Simulation summary

EuAg2Si2 (space group I4/mmm) / HSE06 / magnetic moment 1.40 μ_B/atom
ScMnNiRh (space group Pmmm) / optPBE-vdW / theoretical energy gap 0.00 eV
Rb₃K₃Te₂F₂ (space group Fmmm) / AM05 (remark: doubtful: it includes the strain energy of another functional's geometry) / ΔH_mix relative to Rb₃TeF (Pm-3m) and K₃TeF (Pm-3m) 7.273 meV per atom
ScGe (space group P21/m) / PBEsol / mean density of states in a window of roughly ±0.4 eV centred on EF 0.513 states/eV per atom / maximum zone-centre vibrational frequency of the computational cell 268.3 cm^-1
Co2PdPt5 (space group I4/mmm) / WC / magnetic moment 0.74 μ_B/atom
GaO (gallium monoxide) (space group Immm), +1.5% (001) biaxial strain / DD-PBE0 / theoretical smallest valence-to-conduction band gap at the same k-point 3.186 eV
AlInGa₄P₄Sb₂ (space group P1) / optB86b-vdW (remark: doubtful) / orientationally averaged effective hole mass (harmonic average) 0.145 m0
LaRu₂Ga₂C (space group P4/mmm) / r2SCAN / V/N 16.1 Å³/atom
In₃GaP₃As (space group Pm) / SCAN / theoretical energy gap 0.71 eV
In₄SSe (space group C2/m) / AM05 / mean density of states in a window of roughly ±0.2 eV centred on EF 0.297 states/eV per atom
YNiIn (space group P-62m) / r2SCAN / theoretical energy gap 0.00 eV
ZnAl₂TiO₆ (space group R3) / PBEsol / Debye temperature from elastic constants 727.0 K